Computed values

With HSE06 on r2SCAN geometries, we obtain for an In atom (bonded to 5 O; 3.57 Å from the defect) at interstitial H (charge +1; as a hydroxyl; nearest metals Zn at 2.4 Å, Zn at 2.5 Å, Zn at 2.7 Å, In at 3.1 Å and Ga at 3.4 Å) in amorphous InGaZnO4 of low density (5.53 g/cm³) (remark: such values missed their lab check, which had only other elements; a learned potential made the glass; includes a lasting rearrangement of the glass) a quadrupole coupling C_Q of ¹¹⁵In of 201 MHz.